compound & space group & case & expt. & method & remark & surface energy [J/m²] \\
\hline
Ru2P & Fm-3m & (111) surface, 9.5 Å film & - & vdW-DF & doubtful: it includes the strain energy of another functional's geometry & 1.65 \\
monoclinic AgAl5 & No. 10 & (001) face, 13.9 Å thick layer & - & PET-OMat-S (machine-learned potential) & - & 0.73 \\
orthorhombic BaI2 & - & (001) face, 21.1 Å thick layer & - & DFT (PBEsol) & - & 0.18 \\
orthorhombic PtPdGe2 & No. 26 & (010) face, 18.5 Å thick layer & - & PET-OMAD-S (machine-learned potential) & - & 1.73 \\
tetragonal IrCo2Pt & No. 119 & (100) face, 7.3 Å thick layer & - & DFT (PBEsol) & - & 2.77 \\
rhombohedral Y2O3 & No. 167 & (0001) face, 7.6 Å thick layer & Y2O3 (cubic, Ia-3): mean surface energy = 1.66 J/m² (surface enthalpy) & SevenNet-l3i5 (machine-learned potential) & - & 1.28 \\
monoclinic Nb2W3Mo2 & No. 12 & (100) face, 14.8 Å thick layer & - & DFT-LDA & doubtful: the reference from which the result counts may be unsound & 3.55 \\
beta-Ga2O3 & No. 12 & (001) face, 5.7 Å thick layer & - & SevenNet-l3i5 (machine-learned potential) & - & 0.67 \\
TiWSi4 & F222 & (110) surface, 6.1 Å film & - & DFT (PBEsol) & - & 2.67 \\
trigonal Si2CGe & No. 156 & (11-20) face, 8.7 Å thick layer & - & PW91 & doubtful: it includes the strain energy of another functional's geometry & 0.23 \\
gamma-AlH3 & - & (010) face, 7.3 Å thick layer & - & r2SCAN meta-GGA & doubtful: it includes the strain energy of another functional's geometry & 0.34 \\
TaNb3Mo2 & P-3m1 & (11-20) surface, 4.6 Å film & - & DFT (PBEsol) & - & 2.69 \\